First-principles data

[r2SCAN ΔSCF] diamond cubic Si (Fd-3m), Al on Si's site next to Se on Si's site, charge +1, atom: Se with 3 Si at 2.48 Å and 1 Al at 2.57 Å, part of the defect (remark: such values missed their lab check, which had only other elements; one k-point can split like atoms by about 0.3 eV): initial-state contribution to the Se 3d core-level shift relative to substitutional Se on the Si site in charge state 0 = 0.69 eV